Within r2SCAN, Ni₃Pt₂ (R3̄m) is found to have a unscreened plasma energy of free electrons of 6.61 eV, a least unscreened plasma energy over polarisations of 4.72 eV, a plasmonic quality −ε1/ε2 at 633 nm of 0.86, a sunlight absorbed by an opaque piece of 25 %, a daylight through a 10 nm film of 20 % and a width of hyperbolic range of 0.00 eV.
Mg4Ir7As6 (Im-3m) was studied in r2SCAN, where its unscreened plasma energy of free electrons equals 2.77 eV and its lowest plasmon equals 21.36 eV.